Relaxed structures from a DFT study of interstitial B at the C core of the 90° Shockley partial in SiC (F-43m)

They can include metastable forms and reference structures, such as a clean host or a free molecule. Learned potentials proposed many of the starting structures, and made any amorphous part.

The defect in the perfect supercell (BC288Si288, charge +3), relaxed in r2SCAN:
577
Lattice="16.0065 -15.0911 0 16.0065 15.0911 0 0 0 12.3218" pbc="T T T"
C 16.007 -13.203 0
Si 17.786 -12.574 0
C 12.45 -10.688 0
C 17.785 -10.689 0
Si 14.228 -10.058 0
Si 19.559 -10.062 0
C 8.893 -8.174 0
C 14.228 -8.174 0
C 19.562 -8.175 0.001
Si 10.672 -7.545 0
Si 16.004 -7.544 0
C 10.671 -5.659 0
C 16.006 -5.658 0
C 21.338 -5.66 -0.001
Si 7.117 -5.031 0
Si 12.449 -5.031 0
Si 17.78 -5.029 0
C 7.113 -3.144 0
C 12.449 -3.143 0
C 17.785 -3.144 0
C 23.118 -3.142 0
Si 3.563 -2.514 0
Si 8.893 -2.518 0
Si 14.227 -2.517 0
Si 19.558 -2.513 -0.001
C 3.556 -0.629 0
C 8.892 -0.627 0
C 14.227 -0.627 0.001
C 19.563 -0.628 0
C 24.899 -0.625 -0.001
C 30.236 -0.624 0
Si 5.336 -0.002 0
Si 10.67 -0.007 0
Si 16.007 -0.004 0
Si 21.338 0.004 -0.001
C 5.334 1.886 0
C 10.671 1.891 0.001
C 16.007 1.886 0
C 21.342 1.887 0
C 26.678 1.888 0.001
Si 12.447 2.505 0.003
Si 17.788 2.512 0
Si 23.12 2.519 0
Si 28.457 2.522 0
C 7.11 4.399 0
C 12.447 4.424 0.004
C 17.786 4.401 0
C 23.121 4.402 0
Si 19.569 5.029 0
Si 24.9 5.033 0
C 19.564 6.916 0
Si 21.348 7.545 0
C 15.985 9.427 0.004
C 21.34 9.432 0.001
Si 17.794 10.066 0.003
C 17.781 11.946 0.001
C 10.737 9.386 0.115
Si 15.119 -12.571 1.54
C 15.117 -10.689 1.54
C 20.451 -10.69 1.54
Si 11.561 -10.057 1.54
Si 16.894 -10.059 1.54
C 11.56 -8.174 1.54
C 16.895 -8.174 1.54
C 22.229 -8.175 1.54
Si 23.987 -7.553 1.54
Si 8.006 -7.545 1.54
Si 13.338 -7.544 1.54
Si 18.669 -7.545 1.54
C 8.003 -5.659 1.54
C 13.339 -5.658 1.54
C 18.673 -5.659 1.54
C 23.989 -5.662 1.54
Si 9.783 -5.031 1.54
Si 15.115 -5.03 1.541
Si 20.442 -5.027 1.54
Si 25.681 -4.954 1.54
C 4.445 -3.144 1.54
C 9.781 -3.143 1.54
C 15.117 -3.143 1.541
C 20.451 -3.143 1.54
C 25.784 -3.123 1.54
Si 6.228 -2.516 1.54
Si 11.56 -2.518 1.54
Si 16.893 -2.516 1.54
Si 22.219 -2.507 1.54
Si 27.566 -2.491 1.54
C 0.884 -0.633 1.54
C 6.225 -0.627 1.54
C 11.56 -0.627 1.54
C 16.896 -0.628 1.541
C 22.231 -0.627 1.54
C 27.567 -0.626 1.54
Si 2.67 0 1.54
Si 8.005 -0.004 1.54
Si 13.338 -0.006 1.54
Si 18.673 0 1.54
Si 24.003 0.009 1.54
Si 29.349 0.012 1.54
C 2.666 1.885 1.54
C 8.005 1.893 1.54
C 13.338 1.891 1.54
C 18.674 1.886 1.54
C 24.01 1.888 1.54
C 29.345 1.888 1.54
Si 4.444 2.512 1.54
Si 9.783 2.505 1.54
Si 15.123 2.505 1.541
Si 20.453 2.516 1.54
Si 25.788 2.521 1.54
C 9.785 4.423 1.54
C 15.12 4.4 1.54
C 20.453 4.401 1.54
C 25.788 4.402 1.54
Si 6.215 5.023 1.54
Si 11.559 4.99 1.54
Si 16.907 5.023 1.54
Si 22.234 5.031 1.54
C 16.898 6.915 1.54
C 22.232 6.917 1.54
C 11.559 7.065 1.54
Si 13.444 7.471 1.54
Si 18.687 7.544 1.54
B 11.563 8.804 1.541
C 13.2 9.384 1.541
C 18.67 9.431 1.54
Si 15.153 10.075 1.54
Si 20.459 10.062 1.54
C 15.098 11.937 1.54
Si 16.906 12.578 1.54
C 10.738 9.386 2.966
C 16.007 -13.203 3.081
Si 17.786 -12.574 3.081
C 12.45 -10.688 3.081
C 17.785 -10.689 3.081
Si 14.228 -10.058 3.081
Si 19.559 -10.062 3.081
C 8.893 -8.174 3.081
C 14.228 -8.174 3.081
C 19.562 -8.175 3.08
Si 10.672 -7.545 3.081
Si 16.004 -7.544 3.081
Si 21.331 -7.547 3.083
C 10.671 -5.659 3.081
C 16.006 -5.658 3.081
C 21.338 -5.66 3.082
Si 7.117 -5.031 3.081
Si 12.449 -5.031 3.081
Si 17.781 -5.029 3.081
Si 23.095 -5.02 3.088
C 7.113 -3.144 3.081
C 12.449 -3.143 3.081
C 17.785 -3.144 3.081
C 23.118 -3.142 3.081
C 28.459 -3.122 3.084
Si 3.563 -2.513 3.081
Si 8.893 -2.518 3.081
Si 14.227 -2.517 3.081
Si 19.558 -2.513 3.081
Si 24.881 -2.494 3.087
C 3.556 -0.629 3.081
C 8.892 -0.627 3.081
C 14.227 -0.627 3.08
C 19.563 -0.628 3.081
C 24.899 -0.625 3.082
C 30.236 -0.624 3.081
Si 0.006 0.008 3.083
Si 5.336 -0.002 3.081
Si 10.67 -0.007 3.081
Si 16.007 -0.004 3.081
Si 21.338 0.004 3.081
Si 26.676 0.012 3.083
C 5.334 1.886 3.081
C 10.67 1.891 3.081
C 16.007 1.886 3.081
C 21.342 1.887 3.081
C 26.678 1.888 3.08
Si 7.11 2.507 3.083
Si 12.447 2.505 3.078
Si 17.788 2.512 3.081
Si 23.12 2.519 3.081
Si 28.457 2.522 3.081
C 7.11 4.399 3.081
C 12.447 4.424 3.077
C 17.786 4.401 3.081
C 23.121 4.402 3.081
Si 8.877 5.008 3.09
Si 14.244 5.009 3.086
Si 19.569 5.029 3.081
Si 24.9 5.033 3.081
C 8.873 6.907 3.084
C 14.241 6.908 3.095
C 19.564 6.916 3.081
Si 16.033 7.538 3.086
Si 21.348 7.545 3.081
C 15.985 9.427 3.077
C 21.341 9.432 3.08
Si 17.795 10.066 3.078
C 17.781 11.946 3.08
Si 14.244 12.598 3.09
Si 10.616 7.471 3.169
Si 12.502 10.138 3.17
Si 15.119 -12.571 4.622
C 15.117 -10.688 4.621
C 20.451 -10.69 4.621
Si 11.561 -10.057 4.621
Si 16.894 -10.059 4.621
C 11.56 -8.174 4.621
C 16.895 -8.174 4.621
C 22.227 -8.176 4.621
Si 23.989 -7.554 4.636
Si 8.006 -7.545 4.621
Si 13.338 -7.544 4.621
Si 18.669 -7.545 4.622
C 8.002 -5.659 4.621
C 13.339 -5.658 4.621
C 18.674 -5.659 4.622
C 24.024 -5.665 4.605
Si 9.783 -5.031 4.621
Si 15.115 -5.03 4.621
Si 20.444 -5.027 4.623
Si 25.771 -5.017 4.646
C 25.799 -3.155 4.605
C 4.445 -3.144 4.621
C 9.781 -3.143 4.621
C 15.117 -3.143 4.621
C 20.452 -3.144 4.622
Si 6.227 -2.517 4.621
Si 11.56 -2.518 4.621
Si 16.893 -2.516 4.622
Si 22.221 -2.508 4.624
Si 27.568 -2.492 4.636
C 0.89 -0.627 4.621
C 6.224 -0.629 4.621
C 11.559 -0.627 4.62
C 16.895 -0.628 4.621
C 22.231 -0.628 4.622
C 27.567 -0.624 4.622
Si 2.671 0.003 4.622
Si 8.002 -0.005 4.622
Si 13.337 -0.004 4.62
Si 18.673 0 4.622
Si 24.005 0.008 4.623
Si 29.349 0.011 4.624
C 2.668 1.887 4.621
C 8.002 1.885 4.621
C 13.337 1.893 4.619
C 18.674 1.886 4.621
C 24.01 1.887 4.622
C 29.346 1.889 4.621
Si 4.445 2.513 4.622
Si 9.778 2.503 4.624
Si 15.121 2.507 4.622
Si 20.453 2.516 4.622
Si 25.788 2.521 4.622
C 9.78 4.4 4.623
C 15.118 4.4 4.624
C 20.453 4.401 4.621
C 25.788 4.402 4.621
Si 6.217 5.024 4.624
Si 11.556 5.008 4.635
Si 16.904 5.025 4.622
Si 22.234 5.031 4.622
C 11.565 6.909 4.638
C 16.898 6.916 4.623
C 22.231 6.916 4.621
Si 13.348 7.539 4.634
Si 18.684 7.545 4.622
C 13.349 9.43 4.638
C 18.668 9.431 4.619
Si 15.137 10.072 4.635
Si 20.457 10.062 4.62
C 15.119 11.95 4.623
Si 16.906 12.584 4.624
C 10.679 9.427 6.147
C 16.007 -13.203 6.161
Si 17.786 -12.574 6.162
C 12.45 -10.688 6.161
C 17.785 -10.689 6.161
Si 14.228 -10.058 6.161
Si 19.56 -10.062 6.162
C 8.892 -8.174 6.161
C 14.228 -8.173 6.161
C 19.563 -8.174 6.161
Si 10.672 -7.545 6.161
Si 16.004 -7.544 6.161
Si 21.333 -7.547 6.163
C 10.67 -5.659 6.161
C 16.007 -5.658 6.162
C 21.349 -5.66 6.158
Si 7.116 -5.031 6.161
Si 12.449 -5.031 6.161
Si 17.782 -5.029 6.162
Si 23.116 -5.025 6.165
C 7.113 -3.144 6.161
C 12.449 -3.143 6.161
C 17.785 -3.143 6.162
C 23.124 -3.146 6.159
C 28.458 -3.141 6.162
Si 3.563 -2.513 6.162
Si 8.893 -2.518 6.161
Si 14.226 -2.516 6.161
Si 19.559 -2.513 6.162
Si 24.893 -2.512 6.165
C 3.557 -0.628 6.161
C 8.892 -0.629 6.161
C 14.227 -0.626 6.16
C 19.564 -0.628 6.162
C 24.903 -0.634 6.158
C 30.236 -0.626 6.161
Si 0.004 0.007 6.162
Si 5.337 -0.002 6.162
Si 10.67 -0.007 6.162
Si 16.006 -0.003 6.161
Si 21.338 0.003 6.162
Si 26.677 0.01 6.163
C 5.335 1.886 6.161
C 10.67 1.886 6.162
C 16.006 1.887 6.161
C 21.342 1.886 6.162
C 26.678 1.888 6.161
Si 7.11 2.509 6.162
Si 12.448 2.505 6.163
Si 17.787 2.513 6.161
Si 23.12 2.517 6.162
Si 28.457 2.521 6.162
C 7.112 4.4 6.161
C 12.451 4.4 6.163
C 17.785 4.402 6.162
C 23.121 4.401 6.162
Si 8.884 5.02 6.166
Si 14.232 5.022 6.164
Si 19.568 5.03 6.161
Si 24.9 5.033 6.161
C 8.891 6.915 6.162
C 14.229 6.917 6.162
C 19.564 6.917 6.161
Si 10.661 7.537 6.178
Si 16.016 7.545 6.164
Si 21.346 7.546 6.161
C 16.009 9.432 6.163
C 21.339 9.432 6.16
Si 12.455 10.074 6.178
Si 17.795 10.065 6.163
C 17.786 11.948 6.162
Si 14.235 12.588 6.166
Si 15.119 -12.571 7.701
C 15.117 -10.688 7.701
C 20.452 -10.69 7.701
Si 11.56 -10.058 7.701
Si 16.894 -10.059 7.701
C 11.56 -8.174 7.702
C 16.896 -8.173 7.701
C 22.23 -8.175 7.701
Si 23.998 -7.55 7.701
Si 8.005 -7.545 7.701
Si 13.338 -7.544 7.701
Si 18.67 -7.545 7.701
C 8.001 -5.659 7.701
C 13.339 -5.658 7.702
C 18.679 -5.659 7.701
C 24.014 -5.662 7.702
Si 9.782 -5.032 7.701
Si 15.115 -5.03 7.702
Si 20.451 -5.028 7.701
Si 25.778 -5.022 7.701
C 4.446 -3.144 7.702
C 9.781 -3.144 7.702
C 15.116 -3.142 7.702
C 20.455 -3.144 7.701
C 25.793 -3.147 7.701
Si 6.227 -2.516 7.702
Si 11.559 -2.519 7.702
Si 16.893 -2.515 7.701
Si 22.226 -2.511 7.701
Si 27.568 -2.502 7.702
C 0.89 -0.627 7.701
C 6.224 -0.629 7.702
C 11.559 -0.629 7.701
C 16.895 -0.628 7.702
C 22.233 -0.631 7.701
C 27.568 -0.626 7.702
Si 2.671 0.002 7.702
Si 8.003 -0.005 7.702
Si 13.338 -0.005 7.702
Si 18.672 0 7.701
Si 24.008 0 7.701
Si 29.348 0.01 7.701
C 2.668 1.887 7.702
C 8.002 1.885 7.701
C 13.338 1.886 7.701
C 18.674 1.887 7.701
C 24.012 1.883 7.701
C 29.346 1.889 7.701
Si 4.445 2.514 7.701
Si 9.779 2.506 7.701
Si 15.118 2.509 7.702
Si 20.453 2.516 7.701
Si 25.788 2.52 7.701
C 9.781 4.4 7.701
C 15.117 4.402 7.702
C 20.453 4.402 7.701
C 25.788 4.402 7.701
Si 6.218 5.026 7.701
Si 11.557 5.019 7.701
Si 16.901 5.027 7.701
Si 22.233 5.031 7.701
C 11.562 6.916 7.701
C 16.896 6.917 7.701
C 22.231 6.917 7.701
Si 13.342 7.543 7.702
Si 18.681 7.546 7.701
C 13.341 9.431 7.701
C 18.675 9.432 7.701
Si 15.127 10.068 7.701
Si 20.458 10.062 7.701
C 15.119 11.949 7.701
Si 16.903 12.582 7.701
C 16.007 -13.203 9.242
Si 17.786 -12.574 9.241
C 12.45 -10.688 9.242
C 17.785 -10.689 9.242
Si 14.228 -10.058 9.242
Si 19.559 -10.062 9.241
C 8.892 -8.174 9.242
C 14.228 -8.173 9.242
C 19.563 -8.174 9.242
Si 10.672 -7.545 9.242
Si 16.004 -7.544 9.241
Si 21.333 -7.547 9.239
C 10.67 -5.659 9.242
C 16.007 -5.658 9.241
C 21.349 -5.66 9.245
Si 7.116 -5.031 9.242
Si 12.449 -5.031 9.242
Si 17.782 -5.029 9.241
Si 23.116 -5.025 9.238
C 7.113 -3.144 9.242
C 12.449 -3.143 9.242
C 17.785 -3.143 9.241
C 23.124 -3.146 9.244
C 28.458 -3.141 9.241
Si 3.563 -2.513 9.241
Si 8.893 -2.518 9.242
Si 14.226 -2.516 9.242
Si 19.559 -2.513 9.241
Si 24.893 -2.512 9.238
C 3.557 -0.628 9.242
C 8.892 -0.629 9.242
C 14.227 -0.626 9.243
C 19.564 -0.628 9.241
C 24.903 -0.634 9.245
C 30.235 -0.626 9.241
Si 0.004 0.007 9.241
Si 5.337 -0.002 9.241
Si 10.67 -0.007 9.241
Si 16.006 -0.003 9.242
Si 21.338 0.003 9.241
Si 26.677 0.01 9.239
C 5.335 1.886 9.242
C 10.67 1.886 9.241
C 16.006 1.887 9.241
C 21.342 1.886 9.241
C 26.678 1.888 9.242
Si 7.111 2.509 9.241
Si 12.448 2.505 9.24
Si 17.787 2.513 9.241
Si 23.12 2.517 9.241
Si 28.457 2.521 9.241
C 7.112 4.4 9.241
C 12.451 4.4 9.24
C 17.785 4.402 9.241
C 23.121 4.401 9.241
Si 8.884 5.02 9.237
Si 14.232 5.022 9.239
Si 19.568 5.03 9.241
Si 24.9 5.033 9.241
C 8.891 6.914 9.24
C 14.229 6.917 9.241
C 19.564 6.917 9.241
Si 10.661 7.537 9.225
Si 16.016 7.545 9.239
Si 21.346 7.546 9.242
C 16.009 9.432 9.239
C 21.339 9.432 9.243
Si 12.455 10.074 9.225
Si 17.795 10.065 9.24
C 17.786 11.948 9.241
Si 14.236 12.588 9.237
C 10.679 9.427 9.255
Si 15.119 -12.571 10.781
C 15.117 -10.688 10.782
C 20.451 -10.69 10.782
Si 11.561 -10.057 10.782
Si 16.894 -10.059 10.782
C 11.56 -8.174 10.782
C 16.895 -8.174 10.782
C 22.227 -8.175 10.781
Si 23.989 -7.554 10.767
Si 8.006 -7.545 10.782
Si 13.338 -7.544 10.782
Si 18.669 -7.545 10.781
C 8.002 -5.659 10.782
C 13.339 -5.658 10.782
C 18.674 -5.659 10.781
C 24.024 -5.665 10.798
Si 9.783 -5.031 10.782
Si 15.115 -5.03 10.781
Si 20.444 -5.027 10.78
Si 25.77 -5.017 10.755
C 25.799 -3.155 10.797
C 4.445 -3.144 10.782
C 9.781 -3.143 10.782
C 15.117 -3.143 10.782
C 20.452 -3.144 10.781
Si 6.227 -2.517 10.782
Si 11.56 -2.518 10.782
Si 16.893 -2.516 10.781
Si 22.221 -2.508 10.779
Si 27.568 -2.492 10.767
C 0.89 -0.627 10.782
C 6.224 -0.629 10.782
C 11.559 -0.627 10.782
C 16.895 -0.628 10.782
C 22.231 -0.628 10.781
C 27.567 -0.624 10.781
Si 2.671 0.003 10.781
Si 8.002 -0.005 10.781
Si 13.337 -0.004 10.783
Si 18.673 0 10.781
Si 24.005 0.008 10.78
Si 29.349 0.011 10.779
C 2.668 1.887 10.782
C 8.002 1.885 10.782
C 13.337 1.893 10.784
C 18.674 1.886 10.781
C 24.01 1.887 10.781
C 29.346 1.889 10.782
Si 4.445 2.513 10.781
Si 9.778 2.503 10.778
Si 15.121 2.507 10.781
Si 20.453 2.516 10.781
Si 25.788 2.521 10.781
C 9.78 4.4 10.78
C 15.118 4.4 10.779
C 20.453 4.401 10.781
C 25.788 4.402 10.782
Si 6.217 5.024 10.779
Si 11.556 5.008 10.768
Si 16.904 5.025 10.78
Si 22.234 5.031 10.781
C 11.565 6.908 10.764
C 16.898 6.916 10.779
C 22.231 6.916 10.782
Si 13.348 7.539 10.768
Si 18.684 7.545 10.781
C 13.349 9.431 10.765
C 18.668 9.431 10.784
Si 15.137 10.072 10.768
Si 20.457 10.062 10.783
C 15.119 11.95 10.78
Si 16.906 12.584 10.778
Si 10.616 7.471 12.233
Si 12.502 10.138 12.233
Si 21.331 -7.547 12.32
Si 23.094 -5.02 12.315
C 28.459 -3.122 12.318
Si 24.881 -2.494 12.315
Si 0.006 0.008 12.32
Si 26.676 0.012 12.32
Si 7.11 2.507 12.32
Si 8.877 5.008 12.313
Si 14.244 5.009 12.317
C 8.873 6.907 12.318
C 14.241 6.908 12.308
Si 16.033 7.538 12.317
Si 14.244 12.598 12.313
